DFT results

At the DD-RSH-CAM with spin-orbit coupling level, hexagonal Ga$_{2}$S$_{3}$ shows a calculated excess of the least direct gap over the band gap by DD-RSH-CAM of 0.00 eV.
According to DD-RSH-CAM with spin-orbit coupling, cubic ordered In$_{1.5}$Ga$_{0.5}$O$_{3}$ (Ia$\bar{3}$) has a calculated excess of the least direct gap over the band gap by DD-RSH-CAM of 0.08 eV.
According to DD-RSH-CAM with spin-orbit coupling, monoclinic calcium bismuth iodide Ca$_{3}$BiI$_{3}$ (P2$_{1}$/m) has a calculated excess of the least direct gap over the band gap by DD-RSH-CAM of 0.00 eV.
According to DD-RSH-CAM with spin-orbit coupling, tetragonal Mg$_{5}$Tl$_{2}$In$_{12}$Si$_{5}$As$_{4}$P$_{20}$ (I$\bar{4}$2m) has a calculated excess of the least direct gap over the band gap by DD-RSH-CAM of 0.00 eV.
At the DD-RSH-CAM with spin-orbit coupling level, trigonal BaLuHO$_{2}$ (P3$_{2}$21) shows a calculated excess of the least direct gap over the band gap by DD-RSH-CAM of 0.14 eV.
According to DD-RSH-CAM with spin-orbit coupling, Al2Te2O9 (R-3c) has a calculated excess of the least direct gap over the band gap by DD-RSH-CAM of 0.00 eV.
According to DD-RSH-CAM with spin-orbit coupling, orthorhombic HgZn$_{2}$Si$_{3}$As$_{6}$ (I2$_{1}$2$_{1}$2$_{1}$) has a calculated excess of the least direct gap over the band gap by DD-RSH-CAM of 0.00 eV.
At the DD-RSH-CAM with spin-orbit coupling level, Be2AsN3 (Cmc21) shows a calculated excess of the least direct gap over the band gap by DD-RSH-CAM of 0.31 eV.
At the DD-RSH-CAM with spin-orbit coupling level, monoclinic CsAgZrSeS$_{2}$ (P2$_{1}$/m) shows a calculated excess of the least direct gap over the band gap by DD-RSH-CAM of 0.09 eV.
According to DD-RSH-CAM with spin-orbit coupling, Rb2SrTaO3F3 (R3m) has a calculated excess of the least direct gap over the band gap by DD-RSH-CAM of 0.00 eV.
At the DD-RSH-CAM with spin-orbit coupling level, monoclinic Sn$_{3}$O$_{4}$F$_{4}$ (C2/c) shows a calculated excess of the least direct gap over the band gap by DD-RSH-CAM of 0.00 eV.
At the DD-RSH-CAM with spin-orbit coupling level, monoclinic indium aluminum arsenide In$_{2}$AlAs$_{3}$ (Cc) shows a calculated excess of the least direct gap over the band gap by DD-RSH-CAM of 0.00 eV.
According to DD-RSH-CAM with spin-orbit coupling, tetragonal SrAgSF (P4/nmm) has a calculated excess of the least direct gap over the band gap by DD-RSH-CAM of 0.00 eV.
According to DD-RSH-CAM with spin-orbit coupling, β-SnF$_{2}$ (P2$_{1}$2$_{1}$2$_{1}$) has a calculated excess of the least direct gap over the band gap by DD-RSH-CAM of 0.78 eV.
According to DD-RSH-CAM with spin-orbit coupling, anorpiment (As$_{2}$S$_{3}$) (P$\bar{1}$) has a calculated excess of the least direct gap over the band gap by DD-RSH-CAM of 0.27 eV.
At the DD-RSH-CAM with spin-orbit coupling level, trigonal aluminum telluride AlTe (P$\bar{3}$m1) shows a calculated excess of the least direct gap over the band gap by DD-RSH-CAM of 0.75 eV.
At the DD-RSH-CAM with spin-orbit coupling level, rhombohedral tin fluoride SnF$_{3}$ (R$\bar{3}$) shows a calculated excess of the least direct gap over the band gap by DD-RSH-CAM of 0.28 eV.
At the DD-RSH-CAM level, monoclinic Al$_{4}$SiO$_{8}$ (C2/m) shows a calculated excess of the least direct gap over the band gap by DD-RSH-CAM of 0.05 eV.
According to DD-RSH-CAM, tetragonal sodium lithium beryllium oxide NaLiBe$_{3}$O$_{4}$ (I4/m) has a calculated excess of the least direct gap over the band gap by DD-RSH-CAM of 0.21 eV.
According to DD-RSH-CAM with spin-orbit coupling, hexagonal Ba$_{3}$SbBO$_{3}$ (P6$_{3}$/mmc) has a calculated excess of the least direct gap over the band gap by DD-RSH-CAM of 0.06 eV.
At the DD-RSH-CAM with spin-orbit coupling level, monoclinic HgGa$_{2}$SnAsP$_{3}$ (Cm) shows a calculated excess of the least direct gap over the band gap by DD-RSH-CAM of 0.00 eV.
At the DD-RSH-CAM with spin-orbit coupling level, orthorhombic La$_{3}$Bi$_{5}$O$_{8}$I$_{4}$Br$_{4}$ (Cmm2) shows a calculated excess of the least direct gap over the band gap by DD-RSH-CAM of 0.02 eV.
At the DD-RSH-CAM with spin-orbit coupling level, monoclinic Y$_{7}$Bi$_{3}$O$_{10}$Cl$_{10}$ (Pm) shows a calculated excess of the least direct gap over the band gap by DD-RSH-CAM of 0.04 eV.
According to DD-RSH-CAM, monoclinic Al$_{2}$Si$_{2}$O$_{7}$ (C2/c) has a calculated excess of the least direct gap over the band gap by DD-RSH-CAM of 0.00 eV.